[GGA-PBEsol] hydroxylated α-cristobalite SiO2(101) (single silanols, 4.9 OH/nm²), band of the bend of OH bonded to Si (mixed with the Si-O stretch of OH bonded to Si; motion of the slab's own bonds; the lower in wavenumber of 2 such; one mode per cell) at the reacting site before the step O-MoCl4* + BEt3 → O-MoEtCl3* + BEt2Cl (earlier: MoCl5 binds at O-H and loses Cl as HCl), 1.6 nm² cell (remark: not checked against measurements): out-of-plane IR intensity per cell = 2.6 km/mol